Computed values

formula, space group, method, result
Cu2NiO3, Pmmn, r2SCAN+U, "r2SCAN+U BTE phonon MFP at 50% thermal conductivity accumulation at 300 K 107.4 nm; Γ_4ph/Γ_total of heat-carrying phonons at 300 K (r2SCAN+U, BTE) 6.9 %"
huebnerite manganese tungsten oxide, -, r2SCAN+U, "r2SCAN+U BTE phonon MFP at 50% thermal conductivity accumulation at 300 K 20.7 nm; Γ_4ph/Γ_total of heat-carrying phonons at 300 K (r2SCAN+U, BTE) 5.0 %"
γ-cupric molybdate, -, r2SCAN+U, "r2SCAN+U BTE phonon MFP at 50% thermal conductivity accumulation at 300 K 31.3 nm; Γ_4ph/Γ_total of heat-carrying phonons at 300 K (r2SCAN+U, BTE) 14.1 %"
O'3-NaNiO2, C2/m, r2SCAN+U, "r2SCAN+U BTE phonon MFP at 50% thermal conductivity accumulation at 300 K 18.6 nm; Γ_4ph/Γ_total of heat-carrying phonons at 300 K (r2SCAN+U, BTE) 7.8 %; Δκ_lat/κ_lat on full isotopic enrichment of every element (r2SCAN+U, 300 K) 1.74 %"
sarcopside-type trinickel bis(orthophosphate), -, r2SCAN+U, "r2SCAN+U BTE phonon MFP at 50% thermal conductivity accumulation at 300 K 48.5 nm; Γ_4ph/Γ_total of heat-carrying phonons at 300 K (r2SCAN+U, BTE) 3.5 %; Δκ_lat/κ_lat on full isotopic enrichment of every element (r2SCAN+U, 300 K) 0.96 %"
nickel(II) pyrovanadate (Ni2V2O7), P2_1/c, r2SCAN+U, "r2SCAN+U BTE phonon MFP at 50% thermal conductivity accumulation at 300 K 71.0 nm; Γ_4ph/Γ_total of heat-carrying phonons at 300 K (r2SCAN+U, BTE) 3.3 %"
NiGeO2, P1, r2SCAN+U, "r2SCAN+U BTE phonon MFP at 50% thermal conductivity accumulation at 300 K 21.0 nm; Γ_4ph/Γ_total of heat-carrying phonons at 300 K (r2SCAN+U, BTE) 25.4 %"
Mg4VO5, I4/m, r2SCAN+U, "r2SCAN+U BTE phonon MFP at 50% thermal conductivity accumulation at 300 K 71.2 nm; Γ_4ph/Γ_total of heat-carrying phonons at 300 K (r2SCAN+U, BTE) 6.2 %; proportion of r2SCAN+U κ_lat remaining with grain-boundary scattering in 50 nm grains at 300 K 43.9 %"
Li5Cu2Fe5O12, C2, r2SCAN+U, "r2SCAN+U BTE phonon MFP at 50% thermal conductivity accumulation at 300 K 47.4 nm; Γ_4ph/Γ_total of heat-carrying phonons at 300 K (r2SCAN+U, BTE) 9.6 %"
SrCaCr(PO4)2, P-1, r2SCAN+U, "r2SCAN+U BTE phonon MFP at 50% thermal conductivity accumulation at 300 K 13.6 nm; Γ_4ph/Γ_total of heat-carrying phonons at 300 K (r2SCAN+U, BTE) 14.0 %"
MnTiO3, R3c, r2SCAN+U, "r2SCAN+U BTE phonon MFP at 50% thermal conductivity accumulation at 300 K 39.6 nm; Γ_4ph/Γ_total of heat-carrying phonons at 300 K (r2SCAN+U, BTE) 5.5 %; proportion of r2SCAN+U κ_lat remaining with grain-boundary scattering in 50 nm grains at 300 K 57.3 %"
U3O7F, Amm2, r2SCAN+U, "r2SCAN+U BTE phonon MFP at 50% thermal conductivity accumulation at 300 K 23.6 nm; Γ_4ph/Γ_total of heat-carrying phonons at 300 K (r2SCAN+U, BTE) 7.1 %"
LiNiSnO4, Imma, r2SCAN+U, "r2SCAN+U BTE phonon MFP at 50% thermal conductivity accumulation at 300 K 48.0 nm; Γ_4ph/Γ_total of heat-carrying phonons at 300 K (r2SCAN+U, BTE) 10.8 %"
murdochite-type Ni6MnO8, Fm-3m, r2SCAN+U, "r2SCAN+U BTE phonon MFP at 50% thermal conductivity accumulation at 300 K 121.8 nm; Γ_4ph/Γ_total of heat-carrying phonons at 300 K (r2SCAN+U, BTE) 4.6 %"
MgFeCrO4, Imma, r2SCAN+U, "r2SCAN+U BTE phonon MFP at 50% thermal conductivity accumulation at 300 K 180.7 nm; Γ_4ph/Γ_total of heat-carrying phonons at 300 K (r2SCAN+U, BTE) 3.4 %"
orthorhombic gadolinium ferrite, -, r2SCAN+U, "r2SCAN+U BTE phonon MFP at 50% thermal conductivity accumulation at 300 K 51.1 nm; Γ_4ph/Γ_total of heat-carrying phonons at 300 K (r2SCAN+U, BTE) 8.1 %"